According to r2SCAN+rVV10, a self-supporting (001)-cut sheet of tetragonal anatase (I41/amd) TiO2 made up of 6 layers of cations (2×2 cell, with 1 H2O taken up on each face per 57 Å² cell) (remark: not checked against measurements; sensitive to the arrangement of H; the k-mesh can miss a band edge) has a bulk-referenced electron affinity (average of the two surfaces) of 4.54 eV.

According to one-shot HSE06 on r2SCAN+rVV10 orbitals and geometries, a free-standing (10-10) film of 6 cation layers cut from wurtzite (P63mc) ZnO (2×1 cell, with 1 × (O replaced by 2 Cl) on each face per 34 Å² cell) (remark: not checked against measurements; the k-mesh can miss a band edge) has a bulk-referenced electron affinity (average of the two surfaces) of 5.62 eV.

According to HSE06 on r2SCAN+rVV10 geometries, a vacuum-separated Hf0.5Zr0.5O2 (100) slab containing 6 cation layers and constructed from the monoclinic structure (space group P21/c) (Hf and Zr in alternate planes, with 1 NH3 taken up on each face per 27 Å² cell) (remark: not checked against measurements; sensitive to the arrangement of H; the k-mesh can miss a band edge) has a bulk-referenced electron affinity (average of the two surfaces) of 1.18 eV.

According to r2SCAN+rVV10, a t-ZrO2 (112) slab in vacuum (P42/nmc, 8 cation layers) (indexed on a 3.6 × 3.6 × 5.2 Å cell, at +3% biaxial strain, bare) (remark: not checked against measurements; it may have no barrier to the lower form; only metastable; the k-mesh can miss a band edge) has a bulk-referenced electron affinity (average of the two surfaces) of 1.71 eV.

At the r2SCAN+rVV10 level, a cubic MgO (110) slab model (rock salt, Fm-3m, 10 cation layers, no substrate) (2×2 cell, with 5 HF taken up on each face per 50 Å² cell) (remark: not checked against measurements; some molecules are loosely bound and turn easily; sensitive to the arrangement of H; the k-mesh can miss a band edge) shows a bulk-referenced electron affinity (average of the two surfaces) of 2.15 eV.

At the r2SCAN+rVV10 level, a free-standing GeO2(100) thin film (rutile, P42/mnm, 10 cation layers) (bare) (remark: not checked against measurements; the k-mesh can miss a band edge) shows a bulk-referenced electron affinity (average of the two surfaces) of 6.17 eV.

According to r2SCAN+rVV10, a vacuum-separated HfO2 (110) slab containing 8 cation layers and constructed from the monoclinic structure (space group P21/c) (with 1 × (O replaced by 2 F) on each face per 38 Å² cell) (remark: not checked against measurements; the k-mesh can miss a band edge) has a bulk-referenced electron affinity (average of the two surfaces) of 3.92 eV.

According to one-shot HSE06 on r2SCAN+rVV10 orbitals and geometries, a free-standing (100) film of 6 cation layers cut from body-centred tetragonal (P42/mnm) GaN (indexed on a 5.5 × 5.5 × 3.2 Å cell, bare) (remark: not checked against measurements; the k-mesh can miss a band edge) has a bulk-referenced electron affinity (average of the two surfaces) of 3.33 eV.

At the r2SCAN+rVV10 level, a free-standing (11-20) film of 7 cation layers cut from wurtzite (P63mc) AlN (bare) (remark: not checked against measurements; the k-mesh can miss a band edge) shows a bulk-referenced electron affinity (average of the two surfaces) of 1.35 eV.

According to r2SCAN+rVV10, a free-standing α-Ga2O3(11-20) slab (corundum, R-3c) with 6 cation layers (indexed on a 5.0 × 5.0 × 13.4 Å cell, with 2 H2O taken up on each face per 39 Å² cell) (remark: not checked against measurements; sensitive to the arrangement of H; the k-mesh can miss a band edge) has a bulk-referenced electron affinity (average of the two surfaces) of 3.10 eV.